| crystal | space group | case | functional | remark | result | experiment |
|---|---|---|---|---|---|---|
| Mg2AlTaO6 | P4/mmm | - | PBEsol | doubtful | hole mass (harmonic mean over directions) 1.459 m_e | - |
| monoclinic Zr₃HfO₈ | P2 | - | SCAN | - | hole mass (harmonic mean over directions) 2.173 m_e | - |
| monoclinic ScIn₃N₄ | Pc | - | PBE | doubtful | hole mass (harmonic mean over directions) 0.428 m_e | - |
| monoclinic Cu₇InO₄ | C2/m | +1.2% isotropic strain within the (001) plane | optB88-vdW | - | hole mass (harmonic mean over directions) 1.266 m_e; energy relative to the unstrained cell 0.420 meV/atom; mean in-plane stress, positive in tension 0.358 GPa | - |
| Sc2Sb2SeTe5 | R3m | - | optB88-vdW | doubtful: the gap is so narrow that the bands may be inverted | hole mass (harmonic mean over directions) 0.186 m_e | - |
| monoclinic Al₄Ga₄NP₇ | Cm | - | PBE | doubtful: the gap is so narrow that the bands may be inverted | hole mass (harmonic mean over directions) 0.257 m_e | - |
| 3R-molybdenum diselenide | - | - | r2SCAN+rVV10 | - | hole mass (harmonic mean over directions) 0.910 m_e | MoSe2 (phase not stated): hole mass = 0.67 m_e (monolayer, spin-resolved, lighter of two spin-split valence bands) |
| monoclinic Y₃LaO₆ | Cm | +0.8% strain applied along the [001] axis | PBEsol | doubtful | hole mass (harmonic mean over directions) 1.051 m_e | - |
| NaTlCl3 | Fm-3m | - | r²SCAN | - | hole mass (harmonic mean over directions) 0.595 m_e | - |
| monoclinic Mg₂GeSnO₆ | Cc | - | PBE | - | hole mass (harmonic mean over directions) 5.054 m_e | - |
| tetragonal SnTiBa₂O₆ | P4/mmm | +1.5% strain applied along the [100] axis | LDA | doubtful | hole mass (harmonic mean over directions) 1.125 m_e | - |
| W2MoTe2SSe3 | - | sheet, +1.5% biaxial strain in its plane | PW91 | doubtful | hole mass (harmonic mean over directions) 0.499 m_e | - |
| rhombohedral NiMgO₂ | R3̄m | -1.2% isotropic strain within the (0001) plane | PBEsol | doubtful | hole mass (harmonic mean over directions) 5.001 m_e | - |
| rhombohedral VTaLi₂S₆ | R3 | - | PBEsol | - | hole mass (harmonic mean over directions) 0.588 m_e | - |
| Ga₆TeSe₂S₃ | - | 2D form, uniaxially strained by +1.6% along a shortest lattice vector | PBEsol | - | hole mass (harmonic mean over directions) 0.259 m_e; energy relative to the unstrained cell 1.478 meV/atom; uniaxial stress, positive in tension 1.066 N/m | - |
| rhombohedral RuLaCa₂O₆ | R3̄ | - | RPBE | not the ground state; doubtful | hole mass (harmonic mean over directions) 2.850 m_e | - |